First-principles data

reaction Si2Cl6* → 2 SiCl3* on Si-terminated Mo3Si(110) precovered with 8.9 Si per nm², cell cross-section 1.35 nm^2 by optB88-vdW//rev-vdW-DF2 (remark: the same calculation in rev-vdW-DF2 missed its lab check on clean surfaces' barriers; the path may rise further; only an estimate, as no saddle converged) -> activation barrier from the adsorbed reactant 0.77 eV, energy of the transition state relative to the gas-phase reactant -0.01 eV